DFT results

compound & space group & case & method & remark & result \\
\hline
Ge$_{5}$Se$_{6}$ & C2/m, no. 12 & - & DFT (PBEsol) & - & N(E) within ~0.4 eV of E$_{F}$ 0.412 states/eV per atom \\
rubidium potassium arsenide (Rb$_{2}$KAs) & P6$_{3}$/mmc, no. 194 & neutral F at an interstitial site, pure-element reservoirs, 32-atom supercell & r2SCAN+SOC & doubtful: it includes the strain energy of another functional's geometry & formation enthalpy -4.83 eV \\
Ge$_{3}$Si$_{6}$C & Imm2, no. 44 & neutral Si vacancy (site 4 of 6), pure-element reservoirs, 50-atom supercell & DFT (r2SCAN) & - & formation enthalpy 2.14 eV \\
strontium tin oxide (Sr$_{2}$Sn$_{3}$O$_{8}$) & C2/m, no. 12 & - & DFT (PBEsol) & - & heat of formation -2.19 eV/atom \\
ZrGeO$_{4}$ & I4$_{1}$/a, no. 88 & P dopant on a Ge site, substitution level 1/10 & DFT (r2SCAN) & - & total spin moment per cell 1 μB; largest single-site spin moment (m$_{max}$) 0.203 μB \\
Ta$_{5}$Pd intermetallic & P4/mmm, no. 123 & neutral He at an interstitial site, pure-element reservoirs, 24-atom supercell & hybrid DFT (HSE06) & doubtful: it includes the strain energy of another functional's geometry & formation enthalpy 3.26 eV \\
In$_{3}$GaAl$_{2}$As$_{2}$P$_{4}$ & Cm, no. 8 & - & DFT (r2SCAN) & - & heat of formation -0.49 eV/atom \\
US2O9 & P-1 & N-for-O substitution (NO) (site 2 of 9), 2.78% N substitution & hybrid DFT (HSE06) & doubtful & computed largest gap near E$_{F}$ 2.845 eV \\
indium gallium aluminum phosphide (In$_{3}$GaAl$_{3}$P$_{7}$) & Cm, no. 8 & neutral antisite In on the Al sublattice (site 2 of 3), pure-element reservoirs, 42-atom supercell & hybrid DFT (HSE06) & doubtful: it includes the strain energy of another functional's geometry & formation enthalpy 0.70 eV \\
Ag$_{4}$Zn intermetallic & C2/m, no. 12 & Cd dopant on an Ag site, substitution level 1/24 & DFT (PBEsol) & - & N(E) within ~0.4 eV of E$_{F}$ 0.274 states/eV per atom \\
RhPCl$_{2}$ & P3m1, no. 156 & free-standing 2D crystal, 1 monolayer & vdW-DF2 & - & energy of cleavage 0.27 J m-2 \\
Co$_{7}$Pt$_{6}$ intermetallic & R$\bar{3}$m, no. 166 & (10$\bar{1}$1) facet, film thickness 8.1 Å & DFT (r2SCAN) & - & N(E) within ~0.2 eV of E$_{F}$ 0.627 states/eV per atom; spin polarization near the Fermi level -55.01 %; largest single-site spin moment (m$_{max}$) 2.216 μB \\
TiCo2Ge & Fm-3m & (110) surface, 8.2 Å film & DFT (r2SCAN) & doubtful & E$_{vac}$ − E$_{F}$ 4.38 eV \\
lanthanum scandium lutetium sulfide (LaScLu$_{2}$S$_{6}$) & Pmn2$_{1}$, no. 31 & - & hybrid DFT (HSE06) & - & computed energy band gap 3.00 eV \\
TaNbSi & Fmmm & Mo substituting for Ta, 1 in 12 & DFT (r2SCAN) & - & N(E) within ~0.4 eV of E$_{F}$ 0.618 states/eV per atom \\
Zr$_{3}$CN & R3m, no. 160 & - & HISS & doubtful: the average over energy may be far from the value at the Fermi level itself, and can even change the other way & N(E) within ~0.4 eV of E$_{F}$ 0.416 states/eV per atom \\
D03 Ta3W & Fm-3m & (110) surface, 4.6 Å film & EAM (force field) & - & surface energy γ 2.09 J m-2 \\
CoAl$_{11}$ intermetallic & P$\bar{3}$m1, no. 164 & Ga dopant on a Co site, substitution level 1/4 & DFT (r2SCAN) & doubtful & substitutional energy 1.02 eV \\
Fe2P2O7 & C2/m & - & HLE16 & - & largest single-site spin moment (m$_{max}$) 3.685 μB \\
Ti$_{6}$CuAlGa intermetallic & P$\bar{6}$, no. 174 & - & DFT (r2SCAN) & - & computed energy band gap 0.00 eV \\
YScInAl intermetallic & F$\bar{4}$3m, no. 216 & (110) facet, film thickness 5.0 Å & r2SCAN+SOC & - & surface energy γ 1.05 J m-2 \\
gallium sulfide (GaS) & R$\bar{3}$m, no. 166 & vanadium dopant on a S site, dopant: V, 7.14% & HSE06+D3(BJ) & - & computed highest occupied to lowest unoccupied eigenvalue gap 0.936 eV; total spin moment per cell 5 μB; largest single-site spin moment (m$_{max}$) 3.178 μB \\
titanium niobium molybdenum carbide (Ti$_{2}$NbMoC$_{4}$) & R$\bar{3}$m, no. 166 & (11$\bar{2}$0) facet, film thickness 4.6 Å & hybrid DFT (HSE06) & - & N(E) within ~0.2 eV of E$_{F}$ 0.288 states/eV per atom \\
Zr$_{4}$AlC$_{2}$Sb & P$\bar{6}$m2, no. 187 & (11$\bar{2}$0) facet, film thickness 8.3 Å & DFT (r2SCAN) & - & average nearest-neighbor distance 2.362 angstrom; distance between the top and bottom atomic planes of the slab 7.822 angstrom; shortest nearest-neighbor distance 2.157 angstrom \\